DFT results

* tantalum platinum selenide (TaPt$_2$Se$_6$) in #164, substitutional vanadium impurity at the Ta site, 1 in 4: rVV10 density of states within about 0.4 eV of the Fermi energy 0.304 states/eV per atom, spin polarization P close to the Fermi level 15.38 %, net spin magnetisation per cell 2.791 μ_B, largest single-site spin moment (m$_{max}$) 2.043 μ_B
* Sn2GeSi in I-42d, (110) surface, 8.6 Å film, hydrogen-capped: rev-vdW-DF2 ionization potential (IP) 4.66 eV
* MgCd2Se3 in Imm2, (010) surface, 19.2 Å film: N12 electron affinity χ 4.24 eV
* MnNi3 in R-3m, (0001) surface, 16.2 Å film: GGA-PBEsol mean nearest-neighbour distance 2.450 Å, slab thickness between the outermost nuclei 14.15 Å, shortest nearest-neighbor distance 2.431 Å
* hafnium zirconium tantalum silicide (Hf$_2$ZrTaSi$_2$) in #42: r²SCAN unit-cell edge length a 5.181 Å, b 9.047 Å, unit-cell parameter c 9.207 Å
* barium strontium tin nitride (BaSr$_2$SnN) in #10, point defect Rb$_{Ba}$, 1 in 6: GGA-PBEsol energy of substitution 2.09 eV
* magnesium zinc nickel oxide (Mg$_2$ZnNiO$_4$) in #65: r2SCANh (remark: not the ground state) magnetization M 0.25 μB/atom
* palladium fluoride (PdF$_4$), point defect Co$_{Pd}$ in a sheet, 1 in 4: HISS calculated largest gap near E$_F$ 1.584 eV, calculated highest occupied to lowest unoccupied eigenvalue gap 1.584 eV, net spin magnetisation per cell 3 μ_B, largest single-site spin moment (m$_{max}$) 2.384 μ_B
* Pt$_5$Al$_3$ intermetallic in #55, point defect Ni$_{Pt}$ (next to 5 Al and 7 Pt), 1 in 20: HSE density of states within about 0.4 eV of the Fermi energy 0.237 states/eV per atom
* TiMnGa$_4$ intermetallic in #123, substitutional vanadium impurity at the Ti site, 1 in 4: r²SCAN (remark: doubtful) spin polarization P close to the Fermi level -5.59 %, largest single-site spin moment (m$_{max}$) 2.686 μ_B
* titanium aluminum bromide (TiAl$_2$Br$_8$) in #15, point defect Si$_{Al}$, 1 in 8: r²SCAN net spin magnetisation per cell 7 μ_B, largest single-site spin moment (m$_{max}$) 1.684 μ_B
* ScMg$_2$Cu$_2$ intermetallic in #2: HSE12s volume 19.0 Å³/atom